Q: What does PBEsol give for La3Au3As4 (I-43d)?
A: The calculated band-gap energy is 0.72 eV.

Q: What does HSE06 give for Sn₂LaTaO₆ (C2/m, no. 12)?
A: The calculated band-gap energy is 2.51 eV.